Simulation summary

When Ce on Zn's site in Zn4SeS3 in P-43m (an ordered alloy) is calculated with r2SCAN, the nearest-neighbour Ce–S distance, charge state +2 is 2.61 Å, the Ce displacement from the ideal lattice site, charge state +2 is 0.56 Å, the nearest-neighbour Ce–S distance, charge state 0 is 2.70 Å and the Ce displacement from the ideal lattice site, charge state 0 is 0.28 Å.